First-principles data

HSE06 gives tetragonal Ga2BiSb in P-4m2, no. 115 (ordered P-4m2 structure with 67% unlike-atom pairs) (remark: doubtful: it includes the strain energy of another functional's geometry) an energy relative to the P-4m2 order with 17% unlike pairs of 0.217 meV/atom.